Simulation summary

thermal ALD of CuAl2 on Al-terminated θ-CuAl2(001) from Cu(P(CH3)3)(acac), then AlCl3, then H2, doses: 10 Pa for 2 s then 100 Pa for 10 s then 100 Pa for 10 s, with 5 s purges, acac: acetylacetonate
functional: a mean-field microkinetic model on rev-vdW-DF2 (worse than guessing on published processes)
remark: this model missed its lab check; the precursor already loosens a ligand as it lands; the model has no sink for the precursor's carbon, so any that stays limits growth; saturation is unsure, as dense layers rebuild the surface; no growth of CuAl2, with solid Al2O3 favoured; that may be false, as this functional puts deposition too far uphill
net Al growth per cycle at 100 °C: 0.00 atoms/nm²
net Cu growth per cycle at 100 °C: 0.013 atoms/nm²

thermal ALD of NiAl on Al/Ni-terminated NiAl(110) from Ni(iPr-amd)2, then AlH(CH3)2, doses: 10 Pa for 2 s then 100 Pa for 10 s, with 5 s purges, iPr-amd: N,N'-diisopropylacetamidinate
functional: a mean-field microkinetic model on r²SCAN+rVV10//rev-vdW-DF2 (worse than guessing on published processes)
remark: this model missed its lab check; the precursor already loosens a ligand as it lands; the model has no sink for the precursor's carbon, so any that stays limits growth; saturation is unsure, as dense layers rebuild the surface; no growth of NiAl, with solid AlN favoured; that may be false, as this functional puts deposition too far uphill
net Al growth per cycle at 200 °C: 0.00 atoms/nm²
net Ni growth per cycle at 200 °C: 0.00 atoms/nm²

thermal atomic layer deposition of IrAl from Ir(CH2CHCH2)(CO)3 followed by Al(C2H5)3 on the mixed Al/Ir-terminated IrAl(110) surface, doses: 10 Pa for 2 s then 100 Pa for 10 s, with 5 s purges
functional: a mean-field microkinetic model on rev-vdW-DF2 (worse than guessing on published processes)
remark: this model missed its lab check; growth from the precursor alone may be false; the model has no sink for the precursor's carbon, so any that stays limits growth; no growth of IrAl; that may be false, as this functional puts deposition too far uphill; not yet steady
net Al growth per cycle at 100 °C: 0.00 atoms/nm²
net Ir growth per cycle at 100 °C: 0.022 atoms/nm²